Calculated properties

compound & symmetry & method & result \\
\hline
InAlO3 & Pnma, no. 62 & r²SCAN & number of electrons in occupied 2p states per O atom 5.0; mean energy of the filled oxygen 2p states measured from the valence band edge -2.21 eV \\
Ag2HgSnS4 & I-42m, no. 121 & r²SCAN+rVV10 & number of electrons in occupied 5p states per Sn atom 1.9; number of electrons in occupied 3p states per S atom 4.8; mean energy of the filled sulfur 3p states measured from the valence band edge -3.16 eV \\
GdNi2B2C & I4/mmm, no. 139 & r²SCAN & number of electrons in occupied 5d states per Gd atom 2.0; barycentre of the filled part of the Gd 5d band referenced to the Fermi energy -3.98 eV; number of electrons in occupied 4f states per Gd atom 7.1; barycentre of the filled part of the Gd 4f band referenced to the Fermi energy -4.93 eV; number of electrons in occupied 3d states per Ni atom 8.8; barycentre of the filled part of the Ni 3d band referenced to the Fermi energy -2.57 eV \\
BaV2SiO8 & P-3, no. 147 & r²SCAN & number of electrons in occupied 5p states per Ba atom 5.9; mean energy of the filled barium 5p states measured from the valence band edge -10.23 eV; number of electrons in occupied 3d states per V atom 3.0; mean energy of the filled vanadium 3d states measured from the valence band edge -3.16 eV; number of electrons in occupied 3p states per Si atom 0.8; mean energy of the filled silicon 3p states measured from the valence band edge -5.14 eV \\
CaPtInSn & Amm2, no. 38 & r²SCAN & number of electrons in occupied 5s states per Sn atom 1.5; barycentre of the filled part of the Sn 5s band referenced to the Fermi energy -7.74 eV; number of electrons in occupied 5p states per Sn atom 3.0; barycentre of the filled part of the Sn 5p band referenced to the Fermi energy -3.26 eV \\
SnVSbO6 & P-31c, no. 163 & r²SCAN+U & number of electrons in occupied 5s states per Sn atom 0.7; mean energy of the filled tin 5s states measured from the valence band edge -8.33 eV; number of electrons in occupied 5p states per Sn atom 0.9; mean energy of the filled tin 5p states measured from the valence band edge -5.86 eV; number of electrons in occupied 3d states per V atom 3.1; mean energy of the filled vanadium 3d states measured from the valence band edge -2.19 eV \\
BaYbFe4O7 & P2_1, no. 4 & r²SCAN+U & number of electrons in occupied 5p states per Ba atom 5.9; mean energy of the filled barium 5p states measured from the valence band edge -12.75 eV; number of electrons in occupied 5d states per Yb atom 1.2; mean energy of the filled ytterbium 5d states measured from the valence band edge -4.54 eV; number of electrons in occupied 4f states per Yb atom 13.2; mean energy of the filled ytterbium 4f states measured from the valence band edge -1.67 eV \\
NiPdGe2 & Pmn2_1, no. 31 & r²SCAN & number of electrons in occupied 4p states per Ge atom 2.7; barycentre of the filled part of the Ge 4p band referenced to the Fermi energy -4.02 eV \\